Crystal  Space group  System  Theory  Remark  Result
GeSe  -  freestanding sheet  PET-OMat-S (machine-learned potential)  without LO-TO splitting  ω_max(Γ) 232 cm^-1
CaTaO3  No. 221  -  r²SCAN  -  density of states within about 0.2 eV of the Fermi energy 0.230 states/eV per atom
Rb2AgSbO4  No. 11  -  HSE06@PBE  -  theoretical minimum direct band gap 2.630 eV
Zn2Cd3Sn3O8  No. 5  -  r²SCAN  -  atomic volume 15.0 Å^3/atom
Pb2TiMoO6  No. 87  -  LDA  -  formation energy per atom -2.24 eV/atom
ZrNb5N6  No. 187  -  optB88-vdW  -  density of states within about 0.4 eV of the Fermi energy 0.250 states/eV per atom
TiPtSi  No. 62  (010) biaxial strain, ε = -2%  PET-MAD-S 1.6 (machine-learned potential)  -  atomic volume 14.5 Å^3/atom
Pt4Au3Ag2Sn3  No. 164  at 9 GPa  PBEsol  -  atomic volume 16.5 Å^3/atom
Ba2ZrTiO6  No. 99  -  HSE06  -  theoretical minimum direct band gap 3.319 eV
Ag3In3SnSb  Pm  -  r²SCAN  -  formation energy per atom 0.05 eV/atom
MnFeNi2  No. 47  (010) biaxial strain, ε = +0.75%  PBEsol  -  cell parameter a 2.495 Å; b-axis lattice constant 3.508 Å; c 4.986 Å; D_calc 8.680 g cm⁻³; average distance from each atom to its closest neighbor 2.471 Å; min. Fe–1NN distance 2.478 Å
FeIr3Ni2Si3  No. 156  -  rSCAN  doubtful: it includes the strain energy of another functional's geometry  formation energy per atom -0.24 eV/atom